DFT results

WOCl4/Si(100)-p(2×2), clean surface with buckled dimers, coverage 0.85 per nm², reacted: split into WOCl2 (on Si) and 2 × Cl (on Si), 2 W-Cl bonds opened
functional: ωB97M-V//r2SCAN+rVV10
remark: the same calculation in r2SCAN+rVV10 missed its lab check; other products may be lower
reactive adsorption energy from the gas (negative if exothermic): -4.99 eV

phosphorus at a Σ5 coincidence-site-lattice symmetric tilt boundary in fcc Rh, (210) plane and [001] tilt axis, interstitial solute, areal density 1.24 nm⁻²
functional: r2SCAN
minimum P-Rh internuclear distance: 2.23 Å
net Bader charge of the P solute atom: 0.11 e
expansion normal to the boundary relative to the clean boundary: 0.10 Å

HfO2 in the orthorhombic Pbcn structure with 6.25% La on the cation sublattice and 1.56% charge-compensating vacancies on the O sublattice, unstressed, disorder represented by a single Hf30La2O63 quasirandom cell
functional: PBEsol
remark: not checked against measurements
energy above the polar orthorhombic phase (Pca2_1): 73.0 meV per formula unit

bare Cu(111), reaction HfCl4 → HfCl3* + Cl* at a full inhibitor layer of 1,2,4-triazole (bound by triazole → C2H2N3* + ½ H2; 5.4 per nm²), 1.48 nm² cell, gas at 10 Pa
functional: transition-state theory on rev-vdW-DF2//r2SCAN+rVV10
remark: not checked against measurements; from a constrained structure, not a true saddle; the inhibitors move aside, over an unknown barrier; with estimated vibrations
Arrhenius parameter Ea for the rate constant from the adsorbed state at 250 °C: 0.47 eV
log10 of the rate constant from the adsorbed state in s⁻¹ at 250 °C: 8.6
log10(k_rev/s⁻¹) at 250 °C: 6.5
lg(rf / s⁻¹) per site, reverse reaction excluded, T = 250 °C: 4.1

Hf0.5Zr0.5O2:Ce (Pca2₁, Ce on 6.25% of cation sites), (001) film, equibiaxial strain -2%, one SQS realization, cell contents Hf15Zr15Ce2O64
functional: LDA
remark: not checked against measurements
cell parameter a: 5.111 Å
b-axis lattice constant: 4.924 Å
unit-cell edge c: 5.119 Å

Al(N(CH3)2)2(EtCp) adsorbed on Al-terminated RuAl(100)
functional: detailed balance with unit sticking on rev-vdW-DF2
remark: this method missed its lab check on binding energies
log10 of the thermal desorption rate constant k_des in s⁻¹ at 200 °C: -12.8
log10 of the thermal desorption rate constant k_des in s⁻¹ at 300 °C: -6.7
log10 of the thermal desorption rate constant k_des in s⁻¹ at 400 °C: -2.5

Ni-doped monoclinic ZrO2 (P21/c) with Ni on 6.25% of cation sites and charge-compensating vacancies on 3.12% of O sites, unstressed, disorder represented by a single Zr30Ni2O62 quasirandom cell
functional: PBEsol
remark: not checked against measurements
energy above the polar orthorhombic phase (Pca2_1): -56.3 meV per formula unit

supported Rh_4 cluster on bare WC(0001), W-terminated, lowest-energy geometry found, no chemical reaction with the support
functional: r2SCAN+rVV10
remark: this method missed its lab check; a larger cell may hold a lower, longer shape
binding energy per atom relative to isolated adatoms (positive = bound): 0.25 eV
E_detach (one atom to an isolated adatom): 0.37 eV
E/atom above the bulk metal: -0.33 eV
Eb/n relative to isolated gas-phase atoms (positive = bound): 6.12 eV
dissociation energy into adsorbed 2-atom and 2-atom clusters: 0.79 eV

CH3C(CH2)NH2 adsorbed on Ni-terminated δ-Ni2Si(100) (axes b < a < c)
functional: detailed balance with unit sticking on RPBE//rev-vdW-DF2
remark: the same calculation in rev-vdW-DF2 missed its lab check on binding energies
log10 of the thermal desorption rate constant k_des in s⁻¹ at 200 °C: 10.3
log10 of the thermal desorption rate constant k_des in s⁻¹ at 300 °C: 11.7
log10 of the thermal desorption rate constant k_des in s⁻¹ at 400 °C: 12.6

amorphous In-Ga-Zn oxide (In:Ga:Zn = 1:1:4), O atom (of a hydroxyl; neighbours Zn at 1.94 Å (which has 4 O), In at 2.06 Å (3 O); H at 1.015 Å; 1.01 Å from the defect) at interstitial H (charge -1; as a hydroxyl; nearest metals Zn at 2.2 Å, Zn at 2.3 Å, In at 2.5 Å, Zn at 2.7 Å and Zn at 2.9 Å)
functional: r2SCAN
remark: such values missed their lab check; a learned potential made the glass; metals trap two of the electrons, and in HSE06 such forms are almost never as stable as charge +1; includes a lasting rearrangement of the glass
¹⁷O quadrupolar coupling constant C_Q: 4.90 MHz
quadrupolar asymmetry parameter ηQ: 0.29

reaction PtOF(g) + e⁻ → PtO(g) + F⁻(g)
functional: PBE0-D3(BJ)//ωB97X-D3(BJ)
remark: not checked against measurements; a ground state's spin is unsure
0 K thermochemical limit for the reaction: 0.68 eV

vacancy-compensated Gd-doped Hf0.5Zr0.5O2 in the antipolar Pbca structure, 6.25% Gd on cation sites, 1.56% V_O on O sites, in-plane lattice fixed to the polar phase's (111) plane at -3% biaxial strain, most stable orientation of this phase, one Hf15Zr15Gd2O63 special quasirandom structure
functional: PBEsol
remark: not checked against measurements
short lattice constant of the pseudocubic cell: 4.974 Å
middle pseudocubic lattice parameter: 5.036 Å
largest pseudocubic lattice parameter: 5.194 Å

amorphous Si3N4 with 4.3 F and 4.3 NH per nm², reaction F* + BuSH → SBu* + HF (BuSH = butanethiol), 1.16 nm² cell
functional: r2SCAN+rVV10
remark: not checked against measurements; its edge-sharing tetrahedra may be unusually reactive; one patch of a glass that a learned potential made; the slab has a lower form
reaction energy before product desorption, relative to the separated reactants: 0.34 eV
overall reaction energy, separated reactants to separated products: 0.79 eV
energy required to desorb the gaseous product: 0.45 eV

3C-silicon carbide (space group F-43m, #216), C vacancy paired with a H interstitial defect, ground-state structure at each charge state q
functional: HSE06
remark: not checked against measurements
lowest principal value of the force dipole tensor at defect charge q = 0 (positive when it dilates the crystal): -12.2 eV
P2 (q = 0), elastic dipole tensor eigenvalue with P1 ≤ P2 ≤ P3 (positive for expansion): 7.0 eV
P1 in the 0 charge state (elastic dipole principal values ordered P1 ≥ P2 ≥ P3, positive for dilatation of the crystal): 10.6 eV

β-gallium oxide (space group C2/m, #12), Mg dopant on a Ga site, octahedrally coordinated Ga site, charge state -1, 1×10²⁰ defects per cm³, relaxation time approximation at 300 K, excluding scattering by free carriers
functional: r2SCAN + T-matrix and Boltzmann transport
remark: this method missed its lab check on dopants that give free carriers; the defect's scattering is probably a little low
phonon frequency at 50% cumulative lattice thermal conductivity: 2.2 THz
MFP at the 50% point of the phonon thermal conductivity accumulation function: 83 nm

Ge (Fd-3m) with Al on 1.85% of the Ge sites (8.1×10²⁰ cm⁻³), periodic array of neutral dopants, at the undoped r2SCAN lattice, no spin-orbit coupling, conduction band edge taken at L
functional: r2SCAN
remark: not checked against measurements
Fermi level position below the VBM in a rigid-band model of the undoped host with the same number of holes: 0.364 eV
Fermi-level density of states N(EF) for the same number of holes in rigid host bands: 3.7e+21 per eV per cm³

anatase-phase TiO2 in which 1 N and 1 F replace O atoms in a cell of 8 formula units, lowest arrangement found, stress-free, space group Cmm2, the ideal anatase cell's axes a ≤ b, single domain at 0 K and fixed strain
functional: LDA
remark: the same calculation in r2SCAN+rVV10 missed its lab check
secant permittivity along b between ±1 MV/cm: 54.2
field-induced polarization along b at 1 MV/cm: 4.71 μC cm⁻²
energy storage density at 1 MV/cm along b: 2.35 J/cm³

the reaction CH3NHCH* → CH3NHC* + H* on Si-terminated CoSi2(111)
functional: optB88-vdW//rev-vdW-DF2
remark: the same calculation in rev-vdW-DF2 missed its lab check
intrinsic activation energy of the surface step, from the adsorbed reactant: 0.97 eV

monoclinic Al7BN8 (space group Cm, #8), O interstitial defect, ordered structure, atoms exchanged with the bulk elements
functional: HSE06
remark: a lower state may be missing; not checked against measurements
energy of formation for net charge -2 with the electron chemical potential at the VBM: 4.57 eV

gas-phase dissociative ionization e⁻ + GaHMe2 → GaHMe⁺ + CH3 + 2 e⁻
functional: ωB97M-V//ωB97X-D3(BJ)
remark: not checked against measurements
0 K thermochemical limit for the reaction: 9.62 eV

third intermediate in the aqueous cleavage of the Si-N bond of Si(NH2)3-N(SiH3)2 (a cluster model of silicon nitride) by F⁻ with NH4⁺, 3 further explicit waters, etchant at 1 mol/L, its parts already together, associative path; at this point: adduct
functional: ωB97M-V/SMD//B3LYP-D4
WBI of the Si–N bond to the leaving group: 0.58
charge of the central Si in Knizia's intrinsic atomic orbital scheme: 1.75 e
intrinsic atomic orbital (IAO) charge of the departing nitrogen: -1.31 e

capture of a free electron by vapor-phase B(OH)3 with dissociation to B(OH)2⁻ + OH
functional: ωB97M-V//ωB97X-D3(BJ)
remark: not checked against measurements
0 K thermochemical limit for the reaction: 5.76 eV

polar orthorhombic (Pca21) HfO2, (011) epitaxial film, in-plane biaxial strain +3%
functional: r2SCAN+rVV10
Born effective charge Z* of Hf (average): 5.20 e
Born effective charge Z* of O (average): -2.60 e

Cu interstitial in a-La2Hf2O7, EF = (E_VBM + E_CBM)/2
functional: r2SCAN+rVV10 on r2SCAN geometries
remark: not checked against measurements; a learned potential made the glass
most stable charge state: 1 e

Si dangling bond backed by two O and one Si near the SiO2/Si(111) interface, 1.4 Å into the amorphous SiO2 from interface 1, total charge 0, reaction: Si• + NH3 → Si-NH2 + H
functional: r2SCAN+rVV10
remark: one path at one site in one model; the released atom ends up bonded, not free; an end point may not be fully relaxed; the path dips below its end; not checked against measurements
final-state energy relative to the isolated neutral dangling bond and gas-phase NH3: -1.02 eV

neutral B atom interacting with a neutral Rh atom in vacuum, zero of energy at infinitely separated atoms, lowest electronic state obtained
functional: scalar-relativistic LDA
remark: not checked against measurements
potential energy of interaction with the atoms 0.4 Å apart: 880.4 eV
potential energy of interaction with the atoms 0.45 Å apart: 633.9 eV
potential energy of interaction with the atoms 0.5 Å apart: 468.0 eV
potential energy of interaction with the atoms 0.6 Å apart: 266.9 eV
potential energy of interaction with the atoms 0.7 Å apart: 154.4 eV
potential energy of interaction with the atoms 0.8 Å apart: 86.98 eV

amorphous In-Ga-Zn oxide (In:Ga:Zn = 2:3:1), O atom (bonded to 3 In; 3.34 Å from the defect) at interstitial H (charge -1; as a hydroxyl; nearest metals Zn at 2.4 Å, In at 2.5 Å, In at 2.5 Å, In at 2.6 Å and In at 2.9 Å)
functional: r2SCAN
remark: such values missed their lab check; a learned potential made the glass; metals trap two of the electrons, and in HSE06 such forms are almost never as stable as charge +1; includes a lasting rearrangement of the glass
¹⁷O quadrupolar coupling constant C_Q: -4.18 MHz
quadrupolar asymmetry parameter ηQ: 0.55

gaseous [AlBr3]2, name: aluminium tribromide dimer
functional: PBE0-D3(BJ)//ωB97X-D3(BJ)
remark: not checked against measurements
vertical electron affinity: 0.33 eV
adiabatic electron affinity EA_ad (anion undergoes rearrangement): 2.00 eV
vertical detachment energy of the rearranged negative ion: 4.61 eV

a-InGaZnO (In:Ga:Zn = 2:1:2), Zn atom (bonded to 5 O; 2.44 Å from the defect) at an O vacancy holding two H (charge +2; as one H on metal and a hydroxyl; the missing O was bonded to 2 In, 1 Ga and 1 Zn; nearest metals Zn at 1.9 Å, In at 2.2 Å, Ga at 2.4 Å, In at 2.6 Å and Zn at 3.2 Å)
functional: r2SCAN
remark: not checked against measurements; a learned potential made the glass; without the cell's charged background, about 0.2 eV higher per unit of positive charge; with the core hole its sign may differ
initial-state zinc 1s core-electron binding energy minus its mean value in the film without defects: 0.06 eV
initial-state Zn 1s core-level shift (CLS) from the same atom's binding energy in the pristine structure: 0.17 eV

the reaction Ti(CH3CH(CH2)CH3)(CH3)Cl2* → Ti(CH3C(CH2)CH3)(CH3)Cl2* + H* on Al-terminated Al3Ti(110)
functional: rev-vdW-DF2
remark: this method puts whole depositions too far uphill
ΔrE for separately adsorbed species: 0.42 eV

SiMe3(NMe2) adsorbed on Ge(100)-(2×1), with one H on each dimer atom, adsorbed without dissociation, 0.78/nm²
functional: r2SCAN+rVV10
surface distortion energy: 0.00 eV
molecular deformation energy on adsorption: 0.02 eV
interaction energy (E_int) of the distorted fragments, adsorbate and surface: -0.49 eV
change in nonlocal dispersion energy on adsorption: -0.35 eV

clean InN(0001) with N adatoms, reaction 2 N (adatoms) → N2(g) (desorption of a group V dimer) at two adatoms in neighbouring hollows (bare N and bare N), not counting the cost of moving one adatom there from the 2×2 pattern, 1.30 nm² cell
functional: transition-state theory on HSE06-D3(BJ)//r2SCAN+rVV10
remark: not checked against measurements; a spin crossing wasn't calculated; its electronic state is in doubt
log10 of k in 1/s for the activated step at a temperature of 400 °C: -1.9
log10 of k in 1/s for the activated step at a temperature of 550 °C: 1.0
log10 of k in 1/s for the activated step at a temperature of 700 °C: 3.0